DFT results

DFT (r2SCAN) predicts that oxygen vacancy (V_O) in a-InGaZnO$_4$ (realization no. 8 of the 168-atom cell) (remark: a learned potential made the glass; not checked against measurements; corrected for the glass's own relaxation; a lower path may be missing) has a macroscopic migration barrier, highest saddle on the easiest long-range path minus deepest-site energy, q = +2 of 1.41 eV. DFT (r2SCAN) gives interstitial H in non-crystalline In-Ga oxide of metal ratio In:Ga = 1:1 (realization no. 4 of the 180-atom cell) (remark: a learned potential made the glass; the activation energy is too high, to judge by measurements) a macroscopic migration barrier, highest saddle on the easiest long-range path minus deepest-site energy, q = +1 of 1.43 eV. DD-PBE0 gives interstitial H in non-crystalline In-Zn oxide of metal ratio In:Zn = 5:1 (realization no. 4 of the 174-atom cell) (remark: a learned potential made the glass; the activation energy is too high, to judge by measurements) a macroscopic migration barrier, highest saddle on the easiest long-range path minus deepest-site energy, q = +1 of 1.51 eV. HISS gives H interstitial in 3:1:1 (In:Ga:Zn) amorphous In-Ga-Zn oxide (realization no. 8 of the 168-atom cell) (remark: a learned potential made the glass; the activation energy is too high, to judge by measurements; the highest saddle's energy is only estimated) a macroscopic migration barrier, highest saddle on the easiest long-range path minus deepest-site energy, q = +1 of 1.69 eV. HSE06 (relaxed in HSE06) gives H interstitial in 1:3:2 (In:Ga:Zn) amorphous In-Ga-Zn oxide (realization no. 7 of the 168-atom cell) (remark: a learned potential made the glass; the activation energy is too high, to judge by measurements) a macroscopic migration barrier, highest saddle on the easiest long-range path minus deepest-site energy, q = +1 of 1.13 eV. hybrid DFT (HSE06) predicts that interstitial H in amorphous In-Ga-Zn oxide (In:Ga:Zn = 3:1:2) (168-atom sample no. 7) (remark: a learned potential made the glass; the activation energy is too high, to judge by measurements) has a macroscopic migration barrier, highest saddle on the easiest long-range path minus deepest-site energy, q = +1 of 1.45 eV. HSE06 (relaxed in HSE06) predicts that H interstitial in 4:2:3 (In:Ga:Zn) amorphous In-Ga-Zn oxide (realization no. 4 of the 168-atom cell) (remark: a learned potential made the glass; the activation energy is too high, to judge by measurements) has a macroscopic migration barrier, highest saddle on the easiest long-range path minus deepest-site energy, q = +1 of 1.74 eV. HISS gives interstitial H in non-crystalline In-Ga oxide of metal ratio In:Ga = 1:5 (realization no. 2 of the 180-atom cell) (remark: a learned potential made the glass; the activation energy is too high, to judge by measurements) a macroscopic migration barrier, highest saddle on the easiest long-range path minus deepest-site energy, q = +1 of 1.37 eV. DD-PBE0 predicts that H interstitial in 5:1:6 (In:Ga:Zn) amorphous In-Ga-Zn oxide (realization no. 3 of the 162-atom cell) (remark: a learned potential made the glass; the activation energy is too high, to judge by measurements) has a macroscopic migration barrier, highest saddle on the easiest long-range path minus deepest-site energy, q = +1 of 1.28 eV.